{"formula": "potassium hexafluoroiridate(V)", "sg": "#166", "case": "(11-20) surface, 7.6 Å slab", "xc": "HSE06 hybrid DFT", "largest spin moment on one atom [μB]": 1.109}
{"formula": "pyrite-type palladium diselenide", "case": "Ta_Pd, 1/8 substitution", "xc": "SG4", "computed gap between filled and empty levels [eV]": 0.000}
{"formula": "TaPt2", "case": "thin (001)-oriented layer, ~10 Å thick, outermost Pt replaced by Ag", "xc": "HSE06 hybrid DFT", "work function [eV]": 4.9}
{"formula": "(001)-oriented PdTeI surface", "sg": "#131", "case": "5.6 Å slab", "xc": "PBEsol+DMFT", "largest lasting moment of a d shell in the paramagnet [μB]": 0.052, "largest instantaneous moment of a d shell [μB]": 0.764, "mass enhancement of the quasiparticles": 1.020}
{"formula": "Sc2HfNbGe2", "sg": "P-4m2", "xc": "PBEsol+DMFT", "largest lasting moment of a d shell in the paramagnet [μB]": 0.130, "largest instantaneous moment of a d shell [μB]": 1.733, "mass enhancement of the quasiparticles": 1.032}
{"formula": "(100)-oriented YFe2GeP surface", "sg": "#107", "case": "3.9 Å slab", "xc": "PBEsol+DMFT", "computed band gap [eV]": 0.0}
{"formula": "(100)-oriented V3PtN surface", "sg": "#12", "case": "17.6 Å slab", "xc": "DFT (PBEsol)", "work function [eV]": 4.9}
{"formula": "Ca2Ir3AuGe4", "sg": "#115", "xc": "rSCAN", "density of states within about 0.4 eV of the Fermi level [states/eV per atom]": 0.529}
{"formula": "MnSnSb2O8", "sg": "Cmmm", "case": "(010) surface, 3.4 Å film", "xc": "HSE06 hybrid DFT", "remark": "not the ground state", "net magnetic moment [μB per atom]": 0.2}
{"formula": "(100)-oriented CaPd2Zn2 surface", "sg": "#139", "case": "6.1 Å slab", "xc": "DFT (PBEsol)", "surface energy [J/m²]": 1.2}
{"formula": "La2AsBi", "sg": "#166", "xc": "r2SCAN meta-GGA", "volume [Å³ per atom]": 33}
{"formula": "(100)-oriented In3B2PAs4 surface", "sg": "#44", "case": "7.6 Å slab", "xc": "r2SCAN meta-GGA", "surface energy [J/m²]": 0.4}